DFT results

We ran r²SCAN on Sr2Ir2In3Sn (Cm) and found that its ΔH_f is -0.55 eV atom⁻¹.
We ran r2SCAN+rVV10 on Cd3AsCl3 (Pnma) and found that its modulus of rigidity (G) is 10.7 GPa, its Young modulus is 29.2 GPa, its transverse contraction ratio is 0.37, its D_calc is 4.61 g/cm³, its bulk modulus of elasticity is 36.5 GPa and its elastic anisotropy (universal index) is 0.30.
When Cu2ZnSiTe2S2 (Fmm2) is calculated with r2SCAN + spin-orbit coupling, the spin splitting of the valence band is 7 meV, the linear-in-k valence-band spin-splitting parameter is 0.32 eV Å, the conduction-electron spin splitting is 0.00 meV and the spin-splitting parameter α of the conduction band is 0.20 eV Å.
We ran r²SCAN on Rh3ZnB (P63/mmc) and found that its elastic stiffness constant C11 is 300 GPa, its elastic stiffness constant C12 is 193 GPa, its elastic stiffness constant C13 is 166 GPa, its elastic stiffness constant C33 is 228 GPa and its elastic stiffness constant C44 is 31.0 GPa.
When Cr4Mn2Al3C3 (C2/c) is calculated with r²SCAN, the calculated electronic band gap is 0.00 eV.
We ran r²SCAN on Sr3PdCu (P21/m) and found that its real part of the dielectric function at 633 nm is -5.5 and its imaginary permittivity ε″ at 633 nm is 10.
When KBiHgS3 (P21/m) is calculated with r2SCAN shifted to the HSE06 gap + spin-orbit coupling, the calculated E_onset − E_g is 0.13 eV, the direct absorption onset at α = 10 μm⁻¹ is 2.55 eV, the direct contribution to the absorption coefficient at 589 nm is 2.5 per μm and the ideal PCE at 0.5 μm absorber thickness (direct transitions only) is 21.9 %.
When Ca2Mg3Ga2 (C2/m) is calculated with r²SCAN, the compression modulus is 40 GPa.
We ran r²SCAN on Y5CuGa4 (P4/mmm) and found that its compression modulus is 71 GPa.
When GeO2 (I4/m) is calculated with r²SCAN, the average QTAIM atomic volume of Ge is 6.1 Å³ and the average QTAIM atomic volume of O is 12.8 Å³.
We ran r²SCAN on La3AgZn3 (Imm2) and found that its ω_p is 3.08 eV, its Fermi-surface rms average of v_F is 3.24 ×10⁵ m/s, its ρ_0 × λ is 18.0 ×10⁻¹⁶ Ω m², its minimum plasma frequency is 2.45 eV, its largest intraband plasma frequency is 3.45 eV and its ρλ along the most favorable axis is 13.7 ×10⁻¹⁶ Ω m².
We ran r²SCAN on GdHPo (P-6m2) and found that its hull distance is 0.0 meV/atom, its E_coh per atom is 3.95 eV atom⁻¹, its D_calc is 9.51 g/cm³ and its ΔH_f (incl. SOC) is -1.043 eV atom⁻¹.
When C16H15NO (P1) is calculated with r2SCAN+rVV10 shifted to the HSE06 gap, the direct absorption onset at α = 1 μm⁻¹ is 4.70 eV, the calculated E_onset − E_g is 0.05 eV, the direct absorption onset at α = 10 μm⁻¹ is 5.01 eV, the direct contribution to the absorption coefficient at 589 nm is 0.00 per μm and the ideal PCE at 0.5 μm absorber thickness (direct transitions only) is 0.0 %.
When BaYMg4 (F-43m) is calculated with r²SCAN, the real part of the dielectric function at 633 nm is -4.7 and the imaginary permittivity ε″ at 633 nm is 7.3.
When LaInTeO6 (P312) is calculated with r²SCAN, the effective mass of holes in the a–b plane is 5.4 m_e and the hole effective mass along the c axis is 3.9 m_e.
We ran r2SCAN+rVV10 on KAgTeBr6 (P312) and found that its electron effective mass in the ab plane is 1.9 m_e and its effective mass of electrons along the crystallographic c axis is 0.96 m_e.
When Ag2Au8In (C2/m) is calculated with r²SCAN, the Ag 4d projected DOS at the Fermi level (states/eV per Ag atom) is 0.044, the Au 5d projected DOS at the Fermi level (states/eV per Au atom) is 0.082, the In 5s projected DOS at the Fermi level (states/eV per In atom) is 0.13 and the In 5p projected DOS at the Fermi level (states/eV per In atom) is 0.48.
We ran r²SCAN on PtZn8Ga2 (C2/m) and found that its abs. cross section per particle volume (small sphere in water, 400–700 nm) is 8.4 μm²/μm³ and its abs. cross section per particle volume (small sphere in water, 700–1350 nm) is 2.3 μm²/μm³.
We ran r2SCAN+rVV10 on C6H12Cl2MnN4O2 (P21/c) and found that its average QTAIM atomic volume of Mn is 10.5 Å³, its average QTAIM atomic volume of C is 10.5 Å³, its average QTAIM atomic volume of O is 18.4 Å³, its average QTAIM atomic volume of N is 14.3 Å³, its average QTAIM atomic volume of H is 4.3 Å³ and its average QTAIM atomic volume of Cl is 31.8 Å³.
We ran r2SCAN + spin-orbit coupling on Cs3RbW2S8 (P-3m1) and found that its spin splitting of the valence band is 0.00 meV, its linear-in-k valence-band spin-splitting parameter is 0.00 eV Å, its conduction-electron spin splitting is 0.00 meV and its spin-splitting parameter α of the conduction band is 0.00 eV Å.
We ran r²SCAN on Sr2CaRhO6 (P21/c) and found that its total magnetic moment per atom is 0.00 μ_B/atom.
We ran r2SCAN+rVV10 on Rb2ZnBr4 (P21/c) and found that its elastic stiffness constant C11 is 20.7 GPa, its elastic stiffness constant C12 is 11.0 GPa, its elastic stiffness constant C13 is 11.7 GPa, its elastic stiffness constant C22 is 31.2 GPa, its elastic stiffness constant C23 is 10.7 GPa and its elastic stiffness constant C33 is 21.9 GPa.
When Ca2ZnSn2 (C2/m) is calculated with r²SCAN, the elastic stiffness constant C11 is 81.4 GPa, the elastic stiffness constant C12 is 30.5 GPa, the elastic stiffness constant C13 is 24.7 GPa, the elastic stiffness constant C22 is 85.6 GPa, the elastic stiffness constant C23 is 24.9 GPa and the elastic stiffness constant C33 is 92.4 GPa.
When RbKHfTe3 (P21/m) is calculated with r2SCAN+rVV10, the principal component of the electric field gradient at the rubidium site is 2.87 ×10²¹ V/m², the EFG asymmetry (Rb) is 0.77, the magnitude of the Rb quadrupole coupling constant is 9.27 MHz, the highest Rb NQR frequency is 5.07 MHz, the principal component of the electric field gradient at the potassium site is -1.49 ×10²¹ V/m² and the EFG asymmetry (K) is 0.30.